Si(O)(O)–Si dimer terminated by H$_{3}$CO on the left and OH on the right by GGA-PBE -> strain plus steric repulsion energy 0.77 eV per dimer
F–Si–CH2–Si(O)(O)–CN dimers at +1% strain by GGA-PBE -> strain plus steric repulsion energy 0.83 eV per dimer, ionization energy 6.71 eV
H-Si(NH)-O-Si(O)-OH surface dimer strained by +2% by GGA-PBE -> strain plus steric repulsion energy 1.13 eV per dimer, ionization energy 4.12 eV
dimerized surface with H–Si–O–Si(NH)–OCH$_{3}$ units, strained by −1 percent by GGA-PBE -> strain plus steric repulsion energy 0.85 eV per dimer, ionization energy 3.93 eV
Cl–Si(O)–Si–Br dimers by GGA-PBE -> strain plus steric repulsion energy 1.03 eV per dimer, ionization energy 5.60 eV
Si–Si(O) dimer terminated by HO– (left) and –Cl (right) at a strain of +0.5% by GGA-PBE -> strain plus steric repulsion energy 0.95 eV per dimer, ionization energy 5.07 eV
H2N–Si–Si–NH2 dimers at +1.5% strain by GGA-PBE -> strain plus steric repulsion energy 0.13 eV per dimer, ionization energy 3.49 eV
Si–Si(O) dimer terminated by H$_{3}$CO– (left) and –H (right) at a strain of +1% by GGA-PBE -> strain plus steric repulsion energy 1.15 eV per dimer, ionization energy 4.55 eV
H–Si–O–Si–H dimers by GGA-PBE -> strain plus steric repulsion energy 0.18 eV per dimer